* tetragonal Mg$_4$CuAu$_5$ [P4/mmm]: r²SCAN plasma frequency 7.77 eV, rms Fermi velocity 12.2 ×10⁵ m/s, resistivity times mean free path 10.3 ×10⁻¹⁶ Ω m², lowest plasma frequency 7.50 eV, highest plasma frequency 7.91 eV, resistivity times mean free path along best axis 9.76 ×10⁻¹⁶ Ω m²
* orthorhombic TbMnB$_4$ [Pbam]: r²SCAN elastic constant (C44) 186 GPa, elastic constant (C55) 186 GPa, elastic constant (C66) 225 GPa
* BaNiCuAl₅ [Imm2, No. 44]: r²SCAN interband ε2 (3 eV) 17, interband ε2 (5 eV) 5.8
* Ra₂ScPaO₆ [Fm3̄m, No. 225]: r2SCAN+SOC valence spin splitting 0.00 meV, valence spin splitting coefficient α 0.00 eV Å, conduction spin splitting 0.00 meV, conduction spin splitting coefficient α 0.00 eV Å
* tetragonal Sr$_2$AgGa$_4$Sn$_3$ [P-4m2]: r²SCAN computed band gap with spin-orbit coupling 0.00 eV
* TlLaS2 [R-3m]: r2SCAN+rVV10 electron density of states mass 5.5 m_e, effective density of conduction states at 300 K 3.3e+20 per cm³, distance to the next conduction band 0.11 eV, hole mass 0.45 m_e, hole density of states mass 0.46 m_e, effective density of valence states at 300 K 7.8e+18 per cm³
* tetragonal Mn$_2$FeAl$_3$ [P4/mmm]: r²SCAN mean Bader charge (Mn) -0.67 e, mean Bader charge (Fe) -0.94 e, mean Bader charge (Al) 0.76 e
* orthorhombic GdFeSb$_3$ [Pbcm]: r²SCAN sizes of spin moments (with spin-orbit coupling, Gd) 7.09 μB, sizes of spin moments (with spin-orbit coupling, Fe) 2.57 μB